DFT results

r2SCAN run on La3Al2Sn4 (C2/m) finished: ⟨q_Bader⟩(La) = 1.35 e, ⟨q_Bader⟩(Al) = 0.45 e, ⟨q_Bader⟩(Sn) = -1.24 e
r2SCAN run on CdSe2O5 (C2/c) finished: ⟨q_Bader⟩(Cd) = 1.44 e, ⟨q_Bader⟩(Se) = 2.09 e, ⟨q_Bader⟩(O) = -1.12 e
r2SCAN+U run on Ba4 Bi3 Cu1 O12 (I4/mmm) finished: ⟨q_Bader⟩(Ba) = 1.61 e, ⟨q_Bader⟩(Bi) = 2.47 e, ⟨q_Bader⟩(Cu) = 1.19 e, ⟨q_Bader⟩(O) = -1.25 e
r2SCAN run on Ga1 Pt1 Rh1 Zr1 (I-4m2) finished: ⟨q_Bader⟩(Zr) = 1.74 e, ⟨q_Bader⟩(Rh) = -0.75 e, ⟨q_Bader⟩(Pt) = -1.24 e, ⟨q_Bader⟩(Ga) = 0.25 e
r2SCAN run on Ga3 Sn1 Zn3 (P6_3/mmc) finished: ⟨q_Bader⟩(Zn) = 0.01 e, ⟨q_Bader⟩(Ga) = -0.04 e, ⟨q_Bader⟩(Sn) = 0.10 e
r2SCAN run on Ir1 Pt4 U1 (F-43m) finished: ⟨q_Bader⟩(U) = 1.89 e, ⟨q_Bader⟩(Ir) = -0.32 e, ⟨q_Bader⟩(Pt) = -0.39 e
r2SCAN run on Hf3 N1 Zr1 (Pm-3m) finished: ⟨q_Bader⟩(Hf) = 0.63 e, ⟨q_Bader⟩(Zr) = 0.20 e, ⟨q_Bader⟩(N) = -2.08 e
r2SCAN run on sulvanite Cu3NbSe4 (P-43m) finished: ⟨q_Bader⟩(Cu) = 0.35 e, ⟨q_Bader⟩(Nb) = 1.55 e, ⟨q_Bader⟩(Se) = -0.65 e